[r²SCAN] SnNb₂(001) (I4/mmm), 18.1-Å-thick slab: calculated energy band gap = 0.00 eV
[r²SCAN] SnSi₆CGe₆ (P1), neutral Ge vacancy defect (site 6 of 6), 28-atom simulation cell: N(E) within ~0.4 eV of EF = 0.180 states/eV per atom
[vdW-DF2] Lu2ZrO5, (001) film, about 11 Å thick (on the ordered crystal's own axes), with La for the outermost Lu: calculated minimum vertical band gap = 2.617 eV
[r²SCAN] Sn₃SrBa₄O₁₂ (Im3̄m), neutral Sr-on-Ba antisite, 40-atom simulation cell: N(E) within ~0.4 eV of EF = 0.761 states/eV per atom
[HSEsol] Pd₁₂W(001) (Im3̄), 11.0-Å-thick slab: calculated energy band gap = 0.00 eV
[r²SCAN] NiPdSb(110) (F4̄3m), 10.4-Å-thick slab: γ_surf = 1.17 J/m²
[HSE06] Ta₂ZnN₄ (Fd3̄m): calculated energy band gap = 0.64 eV
[optB88-vdW] Ca4Zr3TaN8 (R-3m), Hf substituting for Zr, 1 in 6: N(E) within ~0.4 eV of EF = 0.132 states/eV per atom